Calculated properties

crystal; method; remark; reaction energy at infinite separation of the adsorbed species [eV]
cyclo[C(CHC)CH(O)CCHCHCH]* → cyclo[C(CHC)CCHCHCCH(O)]* + H* on Ru(10-15); optB88-vdW//rev-vdW-DF2; not checked against measurements; 0.16